DFT results

* the reaction Mo(C6H6)(CO)3* + O* → Mo(C6H6)(CO)2* + CO2* on Mo(110): harmonic transition-state theory on rev-vdW-DF2 (remark: this method missed its lab check on barriers) log₁₀(k1/s⁻¹), forward step, per site with θ = 1 for each adsorbed reactant, T = 200 °C -11.8, log₁₀(k1/s⁻¹), forward step, per site with θ = 1 for each adsorbed reactant, T = 300 °C -7.4, log₁₀(k1/s⁻¹), forward step, per site with θ = 1 for each adsorbed reactant, T = 400 °C -4.3, lg(k_rev/s⁻¹) at 300 °C, site-normalised, unit coverages 3.3